DFT results

formula & case & functional & remark & transition level above valence band of orthorhombic Hf0.5Zr0.5O2 (+1/0) [eV] & transition level above valence band of orthorhombic Hf0.5Zr0.5O2 (0/-1) [eV] \\
\hline
interstitial H near the interface of orthorhombic Hf0.5Zr0.5O2(100) on amorphous SiO2 & 4.0 Å into the orthorhombic Hf0.5Zr0.5O2 from interface 2, bonded to 1 O at charge +1, bonded to 2 Hf + 1 Zr at charge -1 & HISS & one site in one model; a metastable level in HSE06; the H stays a proton, with its electrons on the stack's own atoms; the same calculation in HSE06 missed its lab check & 5.66 & 3.57 \\